Computed values

According to SevenNet-0 (machine-learned potential), hafnium vanadium molybdenum nitride (HfVMo$_2$N$_4$) (Pmm2) has a lowest Γ-point phonon frequency excluding acoustic modes (imaginary reported as negative) of -111.0 cm-1.
Experimentally, GeO2 (P42/mnm) has a band gap of 4.68 eV (rutile). According to GW (G0W0 from LDA), rutile germanium dioxide (P4$_2$/mnm) has a calculated band gap of 3.14 eV.
According to PBEsol, SnGe$_3$Se$_4$ (Pm) has a volumetric mass density of 5.862 g/cm³, a mean nearest-neighbour (NN) spacing of 2.689 Å, a unit-cell parameter a of 4.041 Å, a length of lattice vector b of 7.987 Å, a cell length c of 5.728 Å and a cell angle beta (conventional cell) of 91.34 °.
At the PBE level, intermetallic MoZn$_3$ (Pm$\bar{3}$m) shows a volume per atom of 14.4 Å3/atom.